MnCoPt2Ni2 in P2/m, (001) surface, 19.0 Å film
functional: PET-OMat-S (machine-learned potential)
γ$_{surf}$: 1.40 J m-2

NiPtAgCuAl$_4$ in No. 25
functional: PET-OMat-S (machine-learned potential)
energy of mixing ΔE$_{mix}$ (reference states: Pt$_2$AgCuAl$_4$ and Ni$_2$AgCuAl$_4$, both in space group Pmm2): 12.79 meV/atom